DFT results

3C-SiC (F-43m) with V on 6.25% of the Si sites (3.0×10²¹ cm⁻³) (periodic array of neutral dopants, at the undoped r2SCAN lattice, site symmetry -42m, no spin-orbit coupling) was studied in DFT-r2SCAN (remark: not checked against measurements; another form is close in energy, and other methods may prefer it), where its V d-band center (majority spin, in the conduction band) relative to the valence band maximum equals 2.91 eV, its lower edge of the majority-spin V d band in the conduction band relative to the VBM equals 1.92 eV, its maximum energy of the majority-spin V d-like conduction-band resonance above E_VBM equals 4.54 eV, its occupancy of the majority-spin V d-like state in the CB equals 0.0 % and its V site-projected fraction of the majority-channel V d-like CB states equals 61 %.